HSE06 gives the F_As defect in cubic boron monoarsenide (charge +1, 1 unpaired electron, F relaxed off the site) (remark: from a small supercell, whose images affect the defect strongly) a distance from F to B (the nearest B among the neighbors of F and of its starting site) of 1.42 Å, a stretching force constant between F and B (the nearest B among the neighbors of F and of its starting site) of 19.1 eV/Å², a distance from F to B (the 2nd to 3rd nearest B among the neighbors of F and of its starting site) of 2.66 Å, a stretching force constant between F and B (the 2nd to 3rd nearest B among the neighbors of F and of its starting site) of 0.1 eV/Å², a distance from F to B (the 4th nearest B among the neighbors of F and of its starting site) of 2.67 Å and a stretching force constant between F and B (the 4th nearest B among the neighbors of F and of its starting site) of 0.0 eV/Å².